{"compound": "initially bare Rh(111), after adsorbing 16.1 S per nm²", "system": "0.75 nm² cell", "method": "r2SCAN+rVV10", "remark": "a rebuilt layer, which a real surface needn't reach; from a provisional projection; r2SCAN+rVV10's magnetism here may be an artefact", "ICOHP(S-Rh), mean for added S bonded to 4 Rh [eV]": -2.77, "mean S-Rh bond order (ICOBI) for added S bonded to 4 Rh": 0.43}